DFT-r2SCAN predicts that Y₄Ag₃Al (Pmm2) has an enthalpy of formation of -0.32 eV atom⁻¹. DFT-r2SCAN gives Zr5InGa2 (I4/mcm) an enthalpy of formation of -0.49 eV atom⁻¹. DFT-r2SCAN predicts that VFeRhIr (I-4m2) has an enthalpy of formation of -0.37 eV atom⁻¹. r2SCAN+rVV10 predicts that Tl5PaSe5 (C2/m) has an enthalpy of formation of -0.76 eV atom⁻¹. DFT-r2SCAN predicts that Na₂PtPaO₆ (R-3) has an enthalpy of formation of -2.10 eV atom⁻¹. r2SCAN+rVV10 predicts that Bi₃InSe₆ (Cmc2₁) has an enthalpy of formation of -0.43 eV atom⁻¹. r2SCAN+rVV10 predicts that CsK2In3Br6 (C2/m) has an enthalpy of formation of -1.33 eV atom⁻¹. DFT-r2SCAN gives VMnFeSi (F-43m) an enthalpy of formation of -0.41 eV atom⁻¹. DFT-r2SCAN predicts that Fe₂CoSi (P4mm) has an enthalpy of formation of -0.23 eV atom⁻¹. DFT-r2SCAN gives Ti₂MoSb (P4/mmm) an enthalpy of formation of -0.36 eV atom⁻¹. r2SCAN+rVV10 gives ordered K₀.₅Na₀.₅Cl (R-3m) an enthalpy of formation of -2.20 eV atom⁻¹. DFT-r2SCAN predicts that LaCuGe (P63/mmc) has an enthalpy of formation of -0.74 eV atom⁻¹. DFT-r2SCAN gives La₅Pb₃Sb (P6₃/mcm) an enthalpy of formation of -0.92 eV atom⁻¹. DFT-r2SCAN predicts that MoCrAs3 (C2/m) has an enthalpy of formation of -0.23 eV atom⁻¹. DFT-r2SCAN predicts that C14 PrMn₂ (P6₃/mmc) has an enthalpy of formation of 0.02 eV atom⁻¹. r2SCAN+rVV10 gives Tb6OsI10 (P-1) an enthalpy of formation of -1.41 eV atom⁻¹.